Computed values

HSE06 with spin–orbit coupling gives GaN/Al0.1875Ga0.8125N on GaN(10−10) an electron barrier from the first layer into the second of 0.183 eV, a calculated first layer's gap of 3.22 eV and a calculated second layer's gap of 3.50 eV. r2SCAN+rVV10 with HSE06 band edges gives the Hf(10-10)/monolayer BiOI junction (remark: the sheet didn't stay whole; this method failed a lab check: a barrier's change between two contacts, against spectra) an electron barrier of -0.691 eV and a hole barrier of 2.75 eV. r2SCAN+rVV10 predicts that tetragonal TaO2(100)/rutile IrO2(100) has a work of separation of 3.64 J/m², a shortest distance across of 1.85 Å and a contact potential of -1.14 eV. r2SCAN+rVV10 with HSE06 band edges gives Fm-3m Ca(111) on P-3m1 CaZn2P2(0001) (remark: this method failed a lab check: a barrier's change between two metals on one substrate) an electron barrier of 0.776 eV and a hole barrier of 0.721 eV. r2SCAN+rVV10 predicts that the Ta(111)/monolayer HfSe2 junction has a unrelaxed work of separation of 1.87 J/m², a spacing of 1.90 Å, a work function of the contact of 3.75 eV and a change of vacuum level on adding the sheet of 1.09 eV. r²SCAN gives HfZn5 (space group F-43m) a density of 9.05 g/cm³, an energy above competing phases of 209 meV/atom, a cohesive energy of 2.27 eV/atom and a states at Fermi level of 0.38 per eV per atom. r2SCAN+rVV10 with HSE06 band edges predicts that Fd-3m Si(100) on P4/nmm SrTiN2(001) has a valence offset (film less substrate) of 1.11 eV and a conduction offset (film less substrate) of 0.310 eV. r2SCAN+rVV10 with HSE06 band edges gives cubic SrPd2(111) deposited on hexagonal perovskite Ba5Nb4O15(0001) (remark: this method failed a lab check: a barrier's change between two metals on one substrate) an electron barrier of 0.196 eV and a hole barrier of 3.90 eV. r2SCAN+rVV10 predicts that orthorhombic MoO3(100)/CsCl-type TlCl(100) has a work of separation of 0.266 J/m², a shortest distance across of 3.25 Å and an interface dipole of 1.69 eV. r2SCAN+rVV10 gives Amm2 BaTiO3(010) on F-43m ZnSe(110) a work of separation of 1.04 J/m², a shortest distance across of 2.01 Å and an interface dipole of -1.86 eV. r2SCAN+rVV10 with HSE06 band edges predicts that hexagonal Zr(0001) deposited on α-GaGeTe(0001), fit 2 (remark: this method failed a lab check: a barrier's change between two metals on one substrate) has an electron barrier of 0.639 eV and a hole barrier of 0.165 eV. r2SCAN+rVV10 gives Fm-3m YSe(100) on P63/mmc Tm(0001), fit 2 a work of separation of 1.54 J/m², a shortest distance across of 2.77 Å and a contact potential of -0.646 eV. r2SCAN+rVV10 gives the LiGaO2(100)–Ru(0001) interface a spacing of 2.02 Å. a dielectric-dependent hybrid with spin–orbit coupling gives AgNbO3/NaNbO3 on NaNbO3(001) a hole barrier from the first layer into the second of 1.09 eV, a calculated first layer's gap of 2.12 eV and a calculated second layer's gap of 3.53 eV. r2SCAN+rVV10 with HSE06 band edges predicts that Fm-3m GeTe(100) on R-3m CaCN2(01-12), fit 2 has a valence offset (film less substrate) of 2.13 eV and a conduction offset (film less substrate) of -2.44 eV. HSE06 with spin–orbit coupling predicts that Cd0.8125Zn0.1875Se/Ga0.25Al0.75Sb on ZnTe(110) has a hole barrier from the first layer into the second of -1.35 eV, a calculated first layer's gap of 1.43 eV and a calculated second layer's gap of 1.29 eV. r2SCAN+rVV10 gives TiO2(112) (I41/amd)/cubic PtP2(110) a work of separation of 0.746 J/m², a shortest distance across of 1.64 Å and an interface dipole of 0.222 eV. r2SCAN+rVV10 predicts that bcc Li(100)/cubic Co2MnGa(111), fit 3 has a work of separation of 2.40 J/m², a shortest distance across of 2.36 Å and a contact potential of -1.14 eV. r2SCAN+rVV10 with HSE06 band edges gives P4/nmm Bi2OS2(001) on I4/mmm Ba2SnO4(001) a valence offset (film less substrate) of 1.39 eV and a conduction offset (film less substrate) of -2.09 eV. r2SCAN+rVV10 with HSE06 band edges predicts that an orthorhombic SiS2(110)/tetragonal AgInSe2(101) stack has a valence offset (film less substrate) of -1.50 eV and a conduction offset (film less substrate) of 1.50 eV. r2SCAN+rVV10 with HSE06 band edges gives P63/mmc Ti(0001) on P4/nmm BiOCl(001), fit 2 (remark: this method failed a lab check: a barrier's change between two metals on one substrate) an electron barrier of -0.222 eV and a hole barrier of 3.59 eV. r2SCAN+rVV10 predicts that NaCl-type NdSb(100)/cubic TiN(100) has a work of separation of 0.924 J/m², a shortest distance across of 2.91 Å and a contact potential of 1.13 eV. r2SCAN with HSE06 band edges predicts that MnPt on amorphous ZrO2 (remark: a learned potential made the glass; doubtful) has a hole barrier of 3.33 eV. r2SCAN+rVV10 predicts that Pm-3m HoRh(110) on F-43m ZnS(110) has a shortest distance across of 2.39 Å and an interface dipole of -0.756 eV.